Calculated properties

AlPN2 (P-4m2, no. 115)
functional: DFT-PBEsol
formation energy: -0.17 eV per atom